compound, symmetry, case, functional, lowest zone-center optical phonon frequency (negative if imaginary) [cm^-1]
tetragonal Bi4Au2YSm, No. 99, -, MACE-MPA-0 (machine-learned potential), 16.15
orthorhombic AlGa2As3, No. 44, (001)-plane biaxial strain: +1.6%, PET-OMat-S (machine-learned potential), 77.49
orthorhombic B4N3P, No. 38, -, r2SCAN, 301.5
TaS2, -, "sheet, +3.2% biaxial strain in its plane", BLYP, 127.6